Simulation summary

Formula; System; Theory; Remark; Interatomic distance between bonded C and O atoms [Å]; Interatomic distance between bonded C and W atoms [Å]; Height above the topmost non-hydrogen atom of the adsorbate-free surface [Å]
uncovered (0001) face of ruthenium; "C atom (bonded to O and W; one of 3 alike) of intact adsorbed W(CO)6, adsorption density 0.99 nm⁻²"; r²SCAN+rVV10; at best metastable, as a reacted form is lower; 1.14; 2.01; 3.5